First-principles data

Ta2WPt (space group Ama2, orthorhombic) was studied in TPSS, where its density of states within about 0.4 eV of the Fermi level equals 0.984 states/eV per atom.

Within hybrid DFT (HSE06), a Pb substitutional on Cu (PbCu) in CuO (space group P42/mmc, tetragonal) (1 in 16) is found to have a density of states within about 0.4 eV of the Fermi level of 0.338 states/eV per atom.

Within DFT (r2SCAN), SnC (space group P2/m, monoclinic) is found to have a density of states within about 0.4 eV of the Fermi level of 0.064 states/eV per atom.

Neutral antisite Cu on the Ni sublattice (CuNi) (site 3 of 3) in Y2Ni4CuP3 (space group P-4m2, tetragonal) (40-atom cell) was studied in hybrid DFT (HSE06), where its density of states within about 0.4 eV of the Fermi level equals 0.319 states/eV per atom.

Au substituting for Ni (next to 2 Si and 6 V) in V2CoNi2Si4 (space group P3m1) (1 in 8) was studied in DFT (r2SCAN) (remark: doubtful), where its density of states within about 0.4 eV of the Fermi level equals 0.502 states/eV per atom, its spin polarisation near the Fermi level equals 2.18 %, its net spin moment of the cell equals 0.397 μB and its largest spin moment on one atom equals 1.884 μB.

A Bi substitutional on Ti (BiTi) in TiMnTe4 (space group P-3m1, trigonal) (1 in 4) was studied in r²SCAN+rVV10, where its density of states within about 0.4 eV of the Fermi level equals 0.375 states/eV per atom, its spin polarisation near the Fermi level equals 30.47 %, its net spin moment of the cell equals 11.64 μB and its largest spin moment on one atom equals 3.728 μB.

Within DFT (r2SCAN), LiFePb2O6 (space group R3, rhombohedral) (remark: doubtful: the run may have ended in a false, metastable or unconverged electronic or spin state) is found to have a density of states within about 0.4 eV of the Fermi level of 0.228 states/eV per atom, a spin polarisation near the Fermi level of -68.12 % and a largest spin moment on one atom of 1.357 μB.

Within BEEF-vdW, V6MoRu (space group P4/mmm, tetragonal) is found to have a density of states within about 0.4 eV of the Fermi level of 1.071 states/eV per atom.